Simulation summary

Compound  Space group  Theory  Remark  Result
Cd4HgTe5  Imm2  Stillinger-Weber (force field)  -  atomic volume 33.9 A^3/atom
Sn3N4 (tritin tetranitride)  I-43d  GGA-PBE  without LO-TO splitting  ω_max(Γ) 681 cm⁻¹